We ran LAK on r²SCAN geometries on an O atom (bonded to 2 In and 2 Ga; to 2 In, 1 Ga and 1 Zn without the defect; 3.94 Å from the defect) at an O vacancy holding one H (charge -1; as H on metal; the missing O was bonded to 1 In, 1 Ga and 1 Zn; nearest metals Zn at 1.6 Å, In at 2.0 Å, Ga at 2.5 Å, Zn at 3.1 Å and Zn at 3.5 Å) in amorphous InGaZnO4 (cooled at 270 K/ps) (remark: such values missed their lab check; a learned potential made the glass; it may ionize in a larger cell; metals trap two of the electrons, and in HSE06 such forms are almost never as stable as charge +1; includes a lasting rearrangement of the glass) and found that its quadrupole coupling C_Q of ¹⁷O is 1.25 MHz.
We ran HSE06 ΔSCF on r²SCAN+rVV10 geometries on a surface O atom (bonded to 3 Al, and to Ga of the adsorbate; 0.1 Å below the adsorbate-free surface's top heavy atom) beside intact adsorbed GaEt3 on bare α-Al2O3(0001) (coverage 0.73 per nm²) (remark: its lab check passed, but had no case like this; at best metastable, as a reacted form is lower) and found that its core-level O 1s binding energy (from the vacuum level of the adsorbate-free surface, calibrated to one measured line) is 535.91 eV and its core-level O 1s binding-energy shift (relative to the substrate's own line) is 0.68 eV.
We ran r²SCAN+rVV10 on Si0.5Ge0.5(100)-(2×1), with one Cl on each dimer atom, after replacing 0.8 Cl per nm² by F (1.23 nm² cell) (remark: one random arrangement of the alloy) and found that its mean Bader charge (added F bonded to 1 Si) is -0.87 e and its mean F-Si bond length (added F bonded to 1 Si) is 1.595 Å.
When the dissociation step *CHCCHCHC → *CCHCHC + *CH on the (110) facet of W is calculated with rev-vdW-DF2 (remark: this method missed its lab check), the activation barrier from the adsorbed reactant is 0.93 eV.
We ran transition-state theory on optB88-vdW//r²SCAN+rVV10 on H2 adsorbed on a full inhibitor layer of butylphosphonic acid (bound by BuPO3H2 + OH* → PC4H10O3* + H2O; 4.5 per nm²) on m-ZrO2(-111) hydroxylated with 4.5 bridging OH nm⁻² (1.33 nm² surface unit cell, gas-phase pressure of 10 Pa) (remark: r2SCAN+rVV10 missed its lab check on layers' densities and losses; the reference surface relaxed to a lower form) and found that its log10 of the equilibrium fractional coverage by the intact molecule, ignoring reactions (250 °C) is -6.3.
When a C atom (bonded to 2 H, C and S) of intact adsorbed EtSH on bare (100)-oriented germanium surface with asymmetric dimers in a primitive (2×2) pattern (adsorption density 0.78 nm⁻²) is calculated with r²SCAN+rVV10, the bond length C-H is 1.09 Å, the bond length C-C is 1.51 Å, the bond length C-S is 1.82 Å and the height above the adsorbate-free surface's top heavy atom is 1.5 Å.
When Ti-doped monoclinic ZrO2 (P21/c) with 3.12% of cation sites substituted (stress-free, Zr31TiO64 SQS supercell, one configuration) is calculated with HSE06 on r²SCAN+rVV10 geometries (remark: not checked against measurements), the calculated band gap (counting any defect levels) is 4.68 eV.
When an O atom (neighbours Ga at 1.92 Å (which has 5 O), In at 2.12 Å (5 O), In at 2.22 Å (5 O), In at 2.43 Å (6 O)) in amorphous In-Ga-Zn-O (In:Ga:Zn = 10:1:1) (defect-free, melt-quenched sample 2, broadened by 1 eV, energy scale aligned to the experimental peak of ZnO) is calculated with r²SCAN with a full core hole (remark: such values missed their lab check; a learned potential made the glass), the onset of the O K-edge absorption (where the cross-section reaches 0.25 Mb) is 532.01 eV, the centroid of the O K-edge absorption (over 528 to 548 eV) is 538.11 eV, the peak energy of the O K-edge absorption (1st of 2 peaks) is 534.6 eV and the peak energy of the O K-edge absorption (2nd of 2 peaks) is 538.3 eV.